{"formula": "CsKZn2P2", "sg": "P-3m1", "xc": "GGA-PBEsol", "remark": "doubtful", "mean electronic relative permittivity": 8.504, "mean lattice thermal conductivity at 300 K [W/(m K)]": 3.196, "lattice thermal conductivity across the c axis at 300 K [W/(m K)]": 4.337, "lattice thermal conductivity along the c axis at 300 K [W/(m K)]": 0.914, "mean lattice thermal conductivity at 300 K with a single isotope of each element [W/(m K)]": 3.297, "long-wavelength refractive index (mean over directions)": 2.916}
{"formula": "ordered Hg0.2Zn0.8Te", "sg": "I-4m2", "xc": "GGA-PBEsol", "remark": "doubtful", "mean electronic relative permittivity": 10.34, "long-wavelength refractive index (mean over directions)": 3.215}
{"formula": "Ba2CdB2O6", "sg": "C2/m", "case": "+3% axial strain along [010] at fixed cross-section", "xc": "N12", "mean electronic relative permittivity": 3.405, "long-wavelength refractive index (mean over directions)": 1.845}
{"formula": "Ca5B3O9F", "sg": "Cm", "xc": "EV93", "mean electronic relative permittivity": 2.824, "long-wavelength refractive index (mean over directions)": 1.680}